Simulation summary

CH2CHCHCCH2 on Mo(111)
functional: detailed balance with unit sticking on r²SCAN+rVV10//rev-vdW-DF2
remark: the same calculation in rev-vdW-DF2 missed its lab check on binding energies
desorption rate constant at 200 °C, log10(k/s⁻¹): -24.9
desorption rate constant at 300 °C, log10(k/s⁻¹): -17.2
desorption rate constant at 400 °C, log10(k/s⁻¹): -11.9